First-principles data

r2SCAN+rVV10 predicts that NaGaTe2 (space group I-42d) has a total magnetic moment per atom of 0.00 Bohr magnetons per atom.
PBEsol gives Th5Tc3 (space group P63/mcm) a total magnetic moment per atom of 0.00 Bohr magnetons per atom.
HSE06 gives Y16SiC7S8 (space group P-1) a total magnetic moment per atom of 0.00 Bohr magnetons per atom.
r2SCAN gives LaCu3O4 (space group Pm-3n) a total magnetic moment per atom of 0.00 Bohr magnetons per atom.
r2SCAN gives AuCu3-type ScIn3 (space group Pm-3m) a total magnetic moment per atom of 0.00 Bohr magnetons per atom.
r2SCAN predicts that Ta5C4 (space group I4/m) has a total magnetic moment per atom of 0.00 Bohr magnetons per atom.
r2SCAN predicts that Pt5Sn2 (space group P4/mmm) has a total magnetic moment per atom of 0.00 Bohr magnetons per atom.
r2SCAN predicts that RbAlO2 (space group Pbca) has a total magnetic moment per atom of 0.00 Bohr magnetons per atom.
r2SCAN+U predicts that Ni8AlB15O32 (space group P1) has a total magnetic moment per atom of 0.00 Bohr magnetons per atom.
r2SCAN+rVV10 predicts that PbZnB2O5 (space group C2) has a total magnetic moment per atom of 0.00 Bohr magnetons per atom.
HSE06+D3 gives Bi3SbTe6 (space group R3m) a total magnetic moment per atom of 0.00 Bohr magnetons per atom.
r2SCAN predicts that La3DyC8 (space group P4/mmm) (remark: 4f moments left out) has a total magnetic moment per atom of 0.00 Bohr magnetons per atom.
r2SCAN predicts that Y6Se5S (space group C2/m) has a total magnetic moment per atom of 0.00 Bohr magnetons per atom.
r2SCAN+rVV10 predicts that BiGa2S4 (space group P4/nnc) has a total magnetic moment per atom of 0.00 Bohr magnetons per atom.
r2SCAN+rVV10 gives KCaNb2O6 (space group Cmmm) a total magnetic moment per atom of 0.00 Bohr magnetons per atom.
r2SCAN gives Y2GaTe (space group Cmcm) a total magnetic moment per atom of 0.05 Bohr magnetons per atom.
r2SCAN gives Ti2NCl2 (space group P-3m1) a total magnetic moment per atom of 0.00 Bohr magnetons per atom.
PBEsol predicts that Ni3InN (space group Pm-3m) has a total magnetic moment per atom of 0.00 Bohr magnetons per atom.
r2SCAN predicts that cubic perovskite BaNbO3 has a total magnetic moment per atom of 0.00 Bohr magnetons per atom.
r2SCAN gives ScPdZn (space group Cmcm) a total magnetic moment per atom of 0.00 Bohr magnetons per atom.
r2SCANh gives HgTi8Sn15O32 (space group Cm) a total magnetic moment per atom of 0.00 Bohr magnetons per atom.
r2SCAN gives Ti4N5 (space group I4/m) a total magnetic moment per atom of 0.00 Bohr magnetons per atom.
HSE06 gives Mg2GaSbN4 (space group Pc) a total magnetic moment per atom of 0.00 Bohr magnetons per atom.
HSE06 predicts that In(SeO3)(OH) (space group P-1) has a total magnetic moment per atom of 0.00 Bohr magnetons per atom.
HSEsol gives Sr8Ca15ScSb16 (space group Cm) a total magnetic moment per atom of 0.03 Bohr magnetons per atom.
r2SCAN gives carlfriesite (CaTe3O8) a total magnetic moment per atom of 0.00 Bohr magnetons per atom.
BEEF-vdW gives TaW7 (space group P4/mmm) a total magnetic moment per atom of 0.00 Bohr magnetons per atom.
r2SCAN predicts that KMo3Te3 (space group P63/m) has a total magnetic moment per atom of 0.00 Bohr magnetons per atom.
r2SCAN+rVV10 predicts that LiBS2 (lithium metathioborate) (space group I-42d) has a total magnetic moment per atom of 0.00 Bohr magnetons per atom.
r2SCAN predicts that Hf5ZrN5 (space group C2/m) has a total magnetic moment per atom of 0.00 Bohr magnetons per atom.
r2SCAN predicts that Sr2PdAl3 (space group Cm) has a total magnetic moment per atom of 0.00 Bohr magnetons per atom.
r2SCAN gives Nb4SiC2 (space group Cmcm) a total magnetic moment per atom of 0.00 Bohr magnetons per atom.